Simulation summary

RPBE//rev-vdW-DF2 run on MoO(C₆H₆)* fragmentation step giving MoO* + C₆H₆* on an Mo(110) slab (remark: this method puts whole depositions too far uphill) finished: reaction energy (each species adsorbed separately) = 0.16 eV
optB88-vdW//rev-vdW-DF2 run on RuO(CH₂CHCH₂)* fragmentation step giving RuO* + CH₂CHCH₂* on an Ru(0001) slab (remark: this method puts whole depositions too far uphill) finished: reaction energy (each species adsorbed separately) = 0.22 eV